Computed values

At the DFT-LDA level, a bilayer of H-WSeTe (Te-W-Se from the bottom) on H-WSeTe (Se-W-Te from the bottom) in AbA BaB stacking (anion positions in capital letters, lowest atomic plane first) (remark: not checked against measurements) shows a van der Waals gap (distance between facing atomic planes) of 3.337 Å, an interlayer shear phonon frequency with the layers treated as rigid of 20.1 cm⁻¹ and an interlayer breathing mode of rigid layers of 26.0 cm⁻¹. At the DD-PBE0 on HSE06 geometries level, the silicon-titanium pair (Si_Zr–Ti_Zr) in baddeleyite (ZrO2) (charge -1, spin 1/2, about C1 symmetry, nucleus: Si with 4 O at 1.64 to 1.71 Å and 1 Ti at 2.84 Å, part of the defect, 2.84 Å from the atom with the most spin) (remark: the isotropic part lacks core polarization) shows an A_iso(²⁹Si) of -5.65 MHz and an anisotropic ²⁹Si hyperfine constant b (A∥ = a + 2b) of -0.61 MHz. At the rev-vdW-DF2 level, the adsorbed K atom on suspended single-layer penta-PdSe2 shows a preferred charge state when the Fermi level lies at the middle of the band gap of 1 e. According to r2SCAN meta-GGA, the aluminum-vacancy pair (Al_La–V_O) in hexagonal La2O3 (P-3m1) (charge +1, at a 6-fold site of O, C1 but nearly Cs symmetry, atom: the defect's Al, with 4 O as neighbours) has an Einstein wavenumber ν̃_E in the stiffest direction with the remaining atoms held fixed of 501 cm⁻¹, an Einstein wavenumber along the intermediate principal axis (all other atoms fixed) of 499 cm⁻¹ and a single-atom vibrational frequency in the softest direction with all other atoms frozen of 448 cm⁻¹.